DFT results

NaLa3ZnO6 (R-3c) by DD-r2SCANH with spin-orbit coupling → calculated band gap 5.93 eV
LaBO3 (R-3c) by DD-r2SCANH with spin-orbit coupling → calculated band gap 7.83 eV
Sr2Br3 (P6_3mc) by HSEsol → calculated band gap 1.19 eV
Na3Sc2F9 (R32) by r²SCAN → calculated band gap 7.18 eV
Co4FeMnTi2 (P4/mmm) by r²SCAN → calculated band gap 0.00 eV
AlZn2AsTe2 (P3m1) by HSE06 → calculated band gap 1.74 eV
ordered Mg0.5Zn0.5S (Pna2_1) by HSE06 → calculated band gap 4.03 eV
MnNaO2 (I4_1/amd) by r2SCAN+U+rVV10 → calculated band gap 1.83 eV
ScHgCsTe3 (Cmcm) by HSEsol → calculated band gap 1.43 eV
ZnMg3O3F2 (P3m1) by HSE06 → calculated band gap 5.40 eV
Ga2InOs (P4_2nm) by r²SCAN → calculated band gap 0.77 eV
NaSbSe2 (P-1) by r²SCAN → calculated band gap 1.12 eV; vs experimental value: NaSbSe2 (Fm-3m): band gap = 1.3 eV (298 K, approximate)